DFT results

formula & space group & theory & result & experiment \\
\hline
trigonal SrMnTeO$_{6}$ & #149 & r2SCAN+U & calculated bandgap energy 2.99 eV & - \\
tetragonal thallium monofluoride (TlF) & #129 & DFT-HSE06 & high-frequency dielectric constant ε$_{∞}$ 4.32; refractive index (RI) 2.08; birefringence 0.035; reflectance in the transparent region below the gap 0.123; electronic polarizability α$_{e}$ 5.10 Å³ per formula unit & TlF (Pbcm): refractive index = 2.055 (at 589 nm) \\